Computed values

MACE-MPA-0 (machine-learned potential) predicts that a neutral Sc-on-La antisite in cubic MgLaScIn (space group F-43m) (32-atom cell, from the pure elements) has a formation energy of 0.30 eV.
DFT (PBEsol) gives a neutral Au vacancy (next to 1 Au, 1 In and 6 Sn) in trigonal PdAu3In3Sn3 (space group P3m1) (30-atom cell, from the pure elements) a formation energy of 1.06 eV.